With r2SCAN+rVV10, we obtain for MnLi₂N₂ (P-3m1, #164) an energy of formation of -0.68 eV per atom. Calculations on NaB6 (Pm-3m) with GGA-PBE yield an energy of formation of -0.02 eV per atom. With r2SCAN+rVV10, we obtain for GdNa₃Cl₆ (R-3, #148) an energy of formation of -2.34 eV per atom. With r²SCAN, we obtain for Li3Ca3AsP2 (P-62m) an energy of formation of -1.21 eV per atom. Calculations on HfRbFrF₆ (P6₃mc, #186) with r²SCAN yield an energy of formation of -3.67 eV per atom. Calculations on MnK₃O₃ (P-1, #2) with r²SCAN yield an energy of formation of -1.72 eV per atom. Calculations on CsNbTe3 (Pnna) with r2SCAN+rVV10 yield an energy of formation of -0.79 eV per atom. Calculations on Nd2InGe2 (P4/mbm) with r²SCAN yield an energy of formation of -0.85 eV per atom. Calculations on Ti₂B (I4/mcm, #140) with GGA-PBE yield an energy of formation of -0.40 eV per atom. Experimentally, FeO2H (phase not stated) has a formation enthalpy of -545.59 kJ/mol (298 K). Calculations on FeO₂H (Pm, #6) with r2SCAN+U yield an energy of formation of -1.39 eV per atom. With HSE06+D3, we obtain for HfSeS₂ (P2₁/m, #11) an energy of formation of -1.29 eV per atom. Calculations on A-site-ordered perovskite Ru₄Cu₃CaO₁₂ with r²SCAN yield an energy of formation of -1.28 eV per atom. Calculations on NaCs₂SbBr₆ (Fm-3m, #225) with r²SCAN yield an energy of formation of -1.50 eV per atom. With GGA-PBE, we obtain for Mg₄KSb₃ (R-3m, #166) an energy of formation of -0.47 eV per atom. In experiments on SbF3 (orthorhombic, Ama2), the formation enthalpy is -915.5 kJ/mol (298 K). With HSE06+D3, we obtain for SbF₃ (R-3, #148) an energy of formation of -2.31 eV per atom. With r²SCAN, we obtain for Y3Mg (Pm-3m) an energy of formation of 0.04 eV per atom.